Computed values

compound & space group & system & method & electron affinity [eV] \\
\hline
(11-20)-oriented trigonal CaCsSbCl6 surface & P312 & 10.5 Å film & BLYP & 3.4 \\
(0 1 0)-oriented monoclinic Ni2CoNaO6 surface & C2/m & 12.5 Å film & hybrid DFT (HSE06) & 4.7 \\